With r2SCAN+rVV10, we obtain for ReHCl6 (P-1) an electrons per atom (filled shells, Re 5d) of 4.8, a band centre from the valence band top (filled shells, Re 5d) of -3.73 eV, an electrons per atom (filled shells, H 1s) of 0.5, a band centre from the valence band top (filled shells, H 1s) of -6.79 eV, an electrons per atom (filled shells, Cl 3p) of 5.3 and a band centre from the valence band top (filled shells, Cl 3p) of -2.91 eV.